Calculated properties

We ran DFT-PBEsol on Mo_Co at the Si-terminated CoSi$_{2}$(111)/β-Si$_{3}$N$_{4}$(0001) coincidence interface (solute coverage 1 atom per 0.49 nm², 4:1 coincidence cell, 0° rotation, Si$_{3}$N$_{4}$ strained -1.2% and -1.2%) (remark: not checked against measurements; an idealized interface, with no sites tried inside the Si3N4; depends on the coverage, as the cell is narrow) and found that its segregation energy from its most stable form, off the lattice sites beside an empty Co site, in bulk CoSi2 (negative if bound) (most stable site) is -1.06 eV.